DFT results

- tantalum molybdenum sulfide (TaMoS$_{4}$) (P-6m2): DFT-r2SCAN volume per atom 19.8 Å³/atom